Calculated properties

Task: estimate the rev-vdW-DF2//r2SCAN+rVV10 result for H2 adsorbed on methylated amorphous SiO2 (a model of SiOCH), with 2.8 Si-CH3 and 1.4 OH per nm², carrying the product of O-H* + Ru(acac)2(CO)2 → O-Ru(acac)(CO)2* + Hacac (slab cell with a surface area of 1.45 nm²) (remark: not checked against measurements; one patch of a glass that a learned potential made; the slab may have a lower form).
Answer: molecular adsorption energy (negative if bound) -0.41 eV

Task: estimate the transition-state theory on optB88-vdW//r2SCAN+rVV10 result for the reaction [C6H5N]H* + ZnEt2 → [C6H5N]ZnEt* + C2H6 (ZnEt2 = diethylzinc) at a full inhibitor layer of aniline (bound by aniline + OH* → C6H6N* + H2O; 4.5 per nm²), less one molecule per cell, on amorphous Al2O3 with 7.2 OH/nm² (1.11 nm² supercell, gas pressure 10 Pa) (remark: not checked against measurements; an unconfirmed saddle; crowded by its periodic images; one patch of a glass that a learned potential made; the slab has a lower form; with estimated vibrations).
Answer: log10 of the rate constant of the reaction from the adsorbed state in s⁻¹ (250 °C) -3.2

Task: estimate the rev-vdW-DF2//r2SCAN+rVV10 result for the reaction Ru(acac)3 → C15H20O6Ru* + H* (by C-H scission; Ru(acac)3 = tris(acetylacetonato)ruthenium) at a full inhibitor layer of bis(dimethylamino)dimethylsilane (bound by SiMe2(NMe2)2 → SiC6H17N2* + ½ H2; 1.9 per nm²), less one molecule per cell, on bare Ru(0001) (1.57 nm² cell) (remark: not checked against measurements; the top may be a constrained point on the way into the layer).
Answer: transition-state energy (relative to the separated reactants) -0.21 eV and shift of the transition-state energy by the inhibitor (inhibited less uninhibited surface, each at its best site) 2.68 eV

Task: estimate the transition-state theory on rev-vdW-DF2//r2SCAN+rVV10 result for the reaction Ru(PhEt)(Et-chd) → Ru(Et-chd)* + PhEt* (Ru(PhEt)(Et-chd) = (1-ethyl-1,4-cyclohexadiene)(ethylbenzene)ruthenium) at a full inhibitor layer of butanethiol (bound by BuSH → C4H9S* + ½ H2; 6.1 per nm²), less one molecule per cell, on clean Cu(111) surface (1.48 nm² supercell, gas pressure 10 Pa) (remark: not checked against measurements; a surface atom is drawn up, over an unknown barrier; from a constrained structure, not a true saddle; the inhibitors move aside, over an unknown barrier; with estimated vibrations).
Answer: log10 of the rate constant of the reaction from the adsorbed state in s⁻¹ (250 °C) -17.7

Task: estimate the transition-state theory on optB88-vdW//r2SCAN+rVV10 result for the reaction HfCp(OMe)3 → C8H13HfO3* + H* (by C-H scission, with the H going to the surface's N; HfCp(OMe)3 = (cyclopentadienyl)trimethoxohafnium) on bare cubic-phase TaN(100) with a distortion (1.54 nm² supercell, gas pressure 10 Pa) (remark: r2SCAN+rVV10 missed its lab check on sticking probabilities; a structure isn't fully relaxed; its electronic state is in doubt; the ideal slab's distortion is peculiar to this cell; the product can fall back, so it assumes a further step that takes 1 s).
Answer: log10 of the net rate per site in s⁻¹, ignoring competing reactions (150 °C) -9.3, log10 of the net rate per site in s⁻¹, ignoring competing reactions (250 °C) -7.7, log10 of the net rate per site in s⁻¹, ignoring competing reactions (350 °C) -6.6 and log10 of the net rate per site in s⁻¹, ignoring competing reactions (450 °C) -5.7

Task: estimate the r2SCAN+rVV10 result for tetraisopropoxohafnium adsorbed on a full inhibitor layer of bis(dimethylamino)dimethylsilane (bound by SiMe2(NMe2)2 + H* → SiC4H12N* + C2H7N; 1.7 per nm²) on amorphous HfO2 with 6.7 OH/nm² (slab cell with a surface area of 1.19 nm²) (remark: not checked against measurements; crowded by its periodic images; one patch of a glass that a learned potential made).
Answer: molecular adsorption energy (negative if bound) -1.01 eV

Task: estimate the transition-state theory on rev-vdW-DF2//r2SCAN+rVV10 result for the reaction Hf(NMe2)4 → C8H23HfN4* + H* (by C-H scission; Hf(NMe2)4 = tetrakis(dimethylamido)hafnium) at a full inhibitor layer of butylphosphonic acid (bound by BuPO3H2 → PC4H10O3* + H*; 3.8 per nm²), less one molecule per cell, on clean (001) surface of C54-TiSi2 (1.57 nm² supercell, gas pressure 10 Pa) (remark: not checked against measurements; the slab has a lower form; with estimated vibrations).
Answer: log10 of the rate constant of the reaction from the adsorbed state in s⁻¹ (250 °C) -1.5

Q: What does r2SCAN+rVV10 give for the reaction RuH(chd)(CO)2* + H2 → RuH(chd)(CO)(H2)* + CO on Si(100)-(2×1), with one H on each dimer atom, carrying the product of Ru(chd)(CO)3 → Ru(chd)(CO)2* + CO (slab cell with a surface area of 1.18 nm²) (remark: other bonds change too)?
A: The length of the new Ru-H bond in the product is 1.76 Å.